Calculated properties

r²SCAN with HSE06 band edges gives F on O's site in Sr2CoTaO6 (space group Fm-3m) (in the growth that favours it most) a formation energy with Fermi level in mid gap of 0.56 eV.